Computed values

| Formula | Functional | Remark | Result |
|---|---|---|---|
| β-Ga1.25Al0.75O3/β-Al1.25In0.25Ga0.5O3 interface, strained to β-Ga2O3 (001) | a dielectric-dependent hybrid + spin-orbit coupling | this method failed a lab check: barrier for holes | E_v(β-Ga1.25Al0.75O3) - E_v(β-Al1.25In0.25Ga0.5O3) 0.194 eV |
| β-Al1.25In0.5Ga0.25O3/β-Al0.5Ga1.5O3 on β-Al1.25In0.5Ga0.25O3(010) | a dielectric-dependent hybrid + spin-orbit coupling | this method failed a lab check: barrier for holes | E_v(β-Al1.25In0.5Ga0.25O3) - E_v(β-Al0.5Ga1.5O3) -0.232 eV |